Computed values

| Formula | Symmetry | Functional | Result |
|---|---|---|---|
| TaIrGe | F-43m, cubic | WC | hole mass (harmonic mean over directions) 0.661 m_e |
| antifluorite K2O | - | hybrid DFT (HSE06) | calculated smallest direct gap 3.650 eV |